| Compound | Space group | Method | K0 [GPa] |
|---|---|---|---|
| PaGeO4 | I41/amd | r2SCAN | 177 |
| intermetallic FeRuAl2 | No. 139 | r2SCAN | 181 |